DFT results

We ran r2SCAN on a monoclinic La2BC(201) slab in C2/m, #12 and found that its WF is 2.69 eV.
When the (211) surface of L12 YPt3 in Pm-3m is calculated with r2SCAN, the WF is 4.19 eV.
When the (100) surface of tetragonal tetrapalladium sulfide (Pd4S) in P-421c, #114 is calculated with r2SCAN, the WF is 5.11 eV.
We ran r2SCAN+rVV10 on a rhombohedral InGeTe2(21-34) slab in R-3m, #166 and found that its WF is 4.41 eV.
When the (310) surface of Mo3Ir in Pm-3n is calculated with r2SCAN, the WF is 4.40 eV.
We ran r2SCAN on an orthorhombic AlCu2Sr2(110) slab in Immm, #71 and found that its WF is 2.22 eV.
When a tetragonal Sn2Co5FeMn2(001) slab in I4/mmm, #139 is calculated with r2SCAN, the WF is 4.35 eV.
We ran r2SCAN on a hexagonal Mo2Nb3Ge3C(11-22) slab in P63/mcm, #193 and found that its WF is 4.32 eV.
We ran r2SCAN on an orthorhombic Zr3As(011) slab in Cmcm, #63 and found that its WF is 3.99 eV.
We ran LDA on a trigonal Sc2CsS3(01-12) slab in P-3m1, #164 and found that its WF is 2.86 eV.
We ran r2SCAN+rVV10 on a tetragonal Ag2Pd(001) slab in I4/mmm, #139 and found that its WF is 4.41 eV.
When a trigonal Tc3ReO(0001) slab in P-3m1, #164 is calculated with r2SCAN, the WF is 6.90 eV.
When an orthorhombic Nb2B3(010) slab in Cmcm, #63 is calculated with r2SCAN, the WF is 4.02 eV.
When the (110) surface of NiPd3 in P4/nmm is calculated with r2SCAN, the WF is 4.99 eV.
When a trigonal Zr2N2Te(0001) slab in P-3m1, #164 is calculated with r2SCAN, the WF is 5.18 eV.
We ran r2SCAN on a cubic Ga2Ta3N(210) slab in P4132, #213 and found that its WF is 4.11 eV.
When a trigonal Ac3O4(01-13) slab in P-3m1, #164 is calculated with r2SCAN, the WF is 1.91 eV.
When the (0001) surface of rhombohedral zirconium monotelluride (ZrTe) in R-3m, #166 is calculated with r2SCAN, the WF is 4.94 eV.
We ran r2SCAN on the (110) surface of WCo2Zn in Fm-3m and found that its WF is 4.79 eV.
We ran r2SCAN on the (110) surface of V2Tc2Si in I4/mmm and found that its WF is 4.74 eV.
When the (011) surface of Sr2Pd2Pt in Immm is calculated with r2SCAN, the WF is 2.67 eV.
We ran r2SCAN on a tetragonal TaGaTe(001) slab in P4/nmm, #129 and found that its WF is 4.39 eV.
When an orthorhombic Mo2CS2(010) slab in Cmcm, #63 is calculated with r2SCAN, the WF is 5.33 eV.
We ran r2SCAN on the (310) surface of Zr2MoSi2 in P4/mbm and found that its WF is 4.21 eV.
When a monoclinic RhPtO4(10-1) slab in P2/m, #10 is calculated with r2SCAN, the WF is 6.75 eV.
Experimentally, Ni2Si (Pnma) has a work function of 4.94 eV. When the (013) surface of orthorhombic dinickel silicide (Ni2Si) in Pnma, #62 (spin-unpolarized) is calculated with r2SCAN, the WF is 5.10 eV.
When a cubic OsWSi(210) slab in F-43m, #216 is calculated with r2SCAN, the WF is 4.65 eV.
We ran r2SCAN+rVV10 on the (0001) surface of Rh2Bi in P63/mmc and found that its WF is 4.15 eV.
When a cubic AlTaOs2(221) slab in Fm-3m, #225 is calculated with r2SCAN, the WF is 4.60 eV.
We ran r2SCAN+rVV10 on a hexagonal Cs3C8(0001) slab in P-6m2, #187 and found that its WF is 1.94 eV.
We ran r2SCAN on the (110) surface of Ti3Sb in Cmme and found that its WF is 3.97 eV.
We ran r2SCAN+U+rVV10 on a cubic CuLaO3(110) slab in Pm-3m, #221 and found that its WF is 6.22 eV.